{"compound": "ScAuO₂", "space_group": "P6₃/mmc", "method": "r2SCAN+D3(BJ)-ATM", "mean atomic volume [Å³/atom]": 13.7}
{"compound": "Ba₂TiSnO₆", "space_group": "Fm-3m", "system": "at a pressure of 1.5 GPa", "method": "PBEsol", "mean atomic volume [Å³/atom]": 13.1}
{"compound": "Pd₅Cd", "space_group": "Cmmm", "method": "HSE06", "mean atomic volume [Å³/atom]": 15.6}
{"compound": "SrCaAs₂", "space_group": "P-6m2", "method": "r2SCAN", "mean atomic volume [Å³/atom]": 28.8}
{"compound": "MnAu₅", "space_group": "P-62m", "system": "at a pressure of 6 GPa", "method": "r2SCAN", "mean atomic volume [Å³/atom]": 16.6}
{"compound": "InGaSb₂", "space_group": "P3m1", "method": "LDA", "mean atomic volume [Å³/atom]": 31.1}
{"compound": "Mo₂Si", "space_group": "I4/mcm", "method": "PBEsol", "mean atomic volume [Å³/atom]": 14.2}
{"compound": "LiZn₂ScSe₄", "space_group": "I-42m", "method": "vdW-DF2", "mean atomic volume [Å³/atom]": 26.6}